* Ca₂Cu₃ in P3̄m1, #164: r2SCAN+SOC formation enthalpy -0.08 eV per atom
* Ti2Ta3 in C2/m: DFT-HSE06 formation enthalpy 0.07 eV per atom
* Cd₂Zn₃SSe₄ in Cm, #8: DFT-HSE06 formation enthalpy -0.83 eV per atom
* Mg₃TaIr₄ in P4/mmm, #123: SevenNet-0 (machine-learned potential) formation enthalpy -0.58 eV per atom
* Nb₄RuAlN₂ in P6̄m2, #187: DFT-r2SCAN formation enthalpy -0.71 eV per atom
* Ga₂AlIn₂As₅ in R3m, #160: DFT-r2SCAN formation enthalpy -0.44 eV per atom
* Hf₂SnS₄Se₂ in Cm, #8: r2SCAN+rVV10+SOC formation enthalpy -1.31 eV per atom
* Sr₂TlInBr₅Cl in P1, #1: MACE-MPA-0 (machine-learned potential) formation enthalpy -1.78 eV per atom
* SrYAgS₂Se in Cmcm, #63: DFT-PBEsol formation enthalpy -1.61 eV per atom
* Na2SnGeCl6 in R3: DFT-r2SCAN formation enthalpy -1.45 eV per atom
* Sn₄PbSi₃ in R3m, #160: PET-OMat-S (machine-learned potential) formation enthalpy 0.24 eV per atom
* CaLaPd₂As₂ in P3̄m1, #164: DFT-HSE06 (remark: doubtful: it includes the strain energy of another functional's geometry) formation enthalpy -1.32 eV per atom
* Pb₂IrRhN₂ in Pmmm, #47: vdW-DF formation enthalpy 0.24 eV per atom
* Hg3ZnSe4 in R3m: DFT-HSE06 formation enthalpy -0.44 eV per atom
* K₃WO₃F₃ in R3, #146: DFT-r2SCAN formation enthalpy -2.76 eV per atom
* Zn2Al3InO8 in R-3m: DFT (LDA) (remark: doubtful: it includes the strain energy of another functional's geometry) formation enthalpy -2.84 eV per atom
* K2Mg2PAs in P4mm: DFT-HSE06 (remark: doubtful: it includes the strain energy of another functional's geometry) formation enthalpy -0.76 eV per atom
* BaMgPt2O6 in Amm2: DFT-r2SCAN formation enthalpy -1.48 eV per atom
* MgPb₂I₆ in C2/m, #12: MS0 (remark: doubtful: it includes the strain energy of another functional's geometry) formation enthalpy -0.89 eV per atom
* HfTeH₂ in R3m, #160: TPSS formation enthalpy -0.57 eV per atom
* La₂Zn₂AsP in C2/m, #12: PET-OMat-S (machine-learned potential) formation enthalpy -0.86 eV per atom
* Ti₄N in Pm3̄m, #221: DFT (LDA) (remark: doubtful: it includes the strain energy of another functional's geometry) formation enthalpy -1.01 eV per atom
* RbNaLi2Te2 in P4mm: DFT-r2SCAN formation enthalpy -1.20 eV per atom
* CGe2Si5 in I-42m: DFT-PBEsol formation enthalpy 0.11 eV per atom